DFT results

crystal & functional & remark & r(Zr···C) of the scissile bond in the transition structure [Å] & TS C···H distance (bond formation) [Å] & modulus of the imaginary harmonic frequency of the transition structure on a rigid slab [1/cm] & Bader charge on the adsorbate in the transition state (net) [e] & zero-point vibrational energy correction to the forward reaction barrier [eV] \\
\hline
reaction Zr(CH3)* + H* → Zr* + CH4* on Al-terminated D023-ZrAl3(110) & rev-vdW-DF2 & the saddle is only one stage's, and another may be higher; DFT didn't follow the whole path & 2.29 & 1.58 & 1021 & 0.31 & 0.03 \\